Calculated properties

HSE06 ΔSCF gives a Si atom (bonded to 4 O at 1.57 to 1.85 Å; 0.0 Å from the defect's centre; 3.4 Å into the amorphous SiO2 from the interface) at a Si dangling bond (backed by three O) (charge +1; 3.4 Å into the amorphous SiO2 from the interface) in a stack of SiO2/Si(001) (remark: atoms' shifts narrowly missed their lab check; one small model of the interface; the frozen core made Si's shifts 12% too large in test molecules; includes this model's interface dipole) a core-level Si 2p binding-energy shift (relative to the mean line inside the Si without the defect) of 5.77 eV.